Computed values

Crystal & Space group & Functional & Result & measured \\
\hline
CsNaPtH6 & P312 & HSE06 & computed band gap E$_g$ 5.07 eV & - \\
TiPN$_3$ & P$\bar{1}$, no. 2 & r2SCAN & effective mass of electrons at an angle of 20° to the crystallographic b axis 0.45 m0; electron mass 21° off the a-axis 0.61 m0; effective electron mass at 4° to the ab-plane normal 8.2 m0 & - \\
Zn$_4$CuPt & C2/m, no. 12 & r2SCAN & shear modulus G 39.6 GPa; Young's modulus of elasticity 108 GPa; Poisson's ratio 0.37; mass per unit volume 10.6 g/cm³; bulk modulus (K) 138 GPa; universal anisotropy index A^U 2.4 & - \\
CuF$_2$ (cupric fluoride) & Pnma, no. 62 & r2SCAN+U & Cu 3d orbital occupancy per atom 9.1; band center ε_3d − E$_{VBM}$ of occupied Cu states -3.01 eV; F 2p orbital occupancy per atom 5.7; band center ε_2p − E$_{VBM}$ of occupied F states -3.26 eV & - \\
LaAcB$_2$O$_6$ & C2/c, no. 15 & r2SCAN shifted to the HSE06 gap & index of refraction at 589 nm for light polarized 33° from the c-axis 1.76; principal refractive index at 589 nm (54° from a) 1.83; refractive index at 589 nm for light polarized along b 1.83 & - \\
PuCaLi$_2$Cl$_8$ & P$\bar{1}$, no. 2 & r2SCAN+rVV10 & volume per atom 26.0 Å3/atom & - \\
Au$_3$Sc$_4$Ge & R$\bar{3}$m, no. 166 & r2SCAN & N(E$_F$) including spin-orbit coupling 0.52 per eV per atom & - \\
BaSr3Cl8 & I4/mmm & r2SCAN+rVV10 & electron effective mass for density of states calculations 0.83 m0; CB effective density of states at 300 K 1.9e+19 cm⁻³; energy separation between the two lowest conduction bands 0.17 eV; hole eff. mass 1.2 m0; m$_h$* (DOS) 3.9 m0; valence band effective density of states N$_v$ at 300 K 1.9e+20 cm⁻³ & - \\
AgPS$_2$ & R$\bar{3}$, no. 148 & r2SCAN & volume per atom 21.3 Å3/atom & - \\
Tl2CaPaS4 & P2/m & r2SCAN+rVV10 & formation energy from the elements -1.50 eV/atom & - \\
Cr$_2$TlCs$_3$Br$_9$ & P$\bar{3}$m1, no. 164 & r2SCAN+U+rVV10 & computed fundamental gap including spin–orbit effects 0.00 eV & - \\
InPd$_2$Y$_2$ & Immm, no. 71 & r2SCAN & In 5p orbital occupancy per atom 2.5; occupied In 5p band centre relative to E$_F$ -2.25 eV & - \\
ScBa$_2$F$_8$ & C2/m, no. 12 & HSE06 & magnitude of the largest F magnetic moment within atomic spheres 0.48 μB & - \\
Mn$_5$V$_4$Sc & P4/mmm, no. 123 & r2SCAN & ε$_1$ at 633 nm 3.7; imaginary dielectric function ε$_2$(633 nm) 17 & - \\
Heusler SnNbNi$_2$ & - & r2SCAN & Ni 3d partial density of states at the Fermi level per eV per Ni atom 0.38; Nb 4d partial density of states at the Fermi level per eV per Nb atom 0.99; Sn 5s partial density of states at the Fermi level per eV per Sn atom 0.010; Sn 5p partial density of states at the Fermi level per eV per Sn atom 0.17 & - \\
LaCoC2 & Amm2 & r2SCAN & formation energy from the elements -0.28 eV/atom & - \\
RuSr$_2$N$_2$ & I4/mmm, no. 139 & r2SCAN & shear modulus G 39.0 GPa; Young's modulus of elasticity 99.4 GPa; Poisson's ratio 0.27; mass per unit volume 5.26 g/cm³; bulk modulus (K) 72.0 GPa; universal anisotropy index A^U 0.49 & - \\
Hg3Te2I2 & C2/c & HSE06 & computed band gap E$_g$ 2.24 eV & band gap = 1.93 eV \\
Y2PdZn5 & Cmcm & r2SCAN & imaginary dielectric function ε$_2$ (interband only) at 3 eV 7.1; imaginary dielectric function ε$_2$ (interband only) at 5 eV 7.0 & - \\
Sr5CaSb4 & C2/m & r2SCAN + SOC & VB spin splitting 0.00 meV; valence-band spin-splitting coefficient α 0.00 eV Å; CB spin splitting 0.00 meV; spin-splitting strength α in the conduction band 0.00 eV Å & - \\
VLa$_3$SrO$_8$ & Cmcm, no. 63 & r2SCAN & valence-band separation E$_{v1}$ − E$_{v2}$ 0.00 eV & - \\
CrB-type CoY & - & r2SCAN & nearest-neighbour Co–Co distance 2.24 Å; shortest Y–Co bond length 2.90 Å & - \\
MgNi2Bi4 & Cmcm & r2SCAN+rVV10 & volume-normalized absorption cross section of a small nanosphere in water (400–700 nm) 14 μm²/μm³; volume-normalized absorption cross section of a small nanosphere in water (700–1350 nm) 5.7 μm²/μm³ & - \\
MnAlGe (manganese aluminum germanide) & Pnma, no. 62 & r2SCAN & maximum spin moment within an atomic sphere 3.09 μB; energy of the most stable non-altermagnetic spin configuration with respect to the most stable altermagnetic one -170 meV per magnetic atom & MnAlGe (Cu2Sb type, P4/nmm): ordered moment = 1.7 μB (for Mn, M(I) site) \\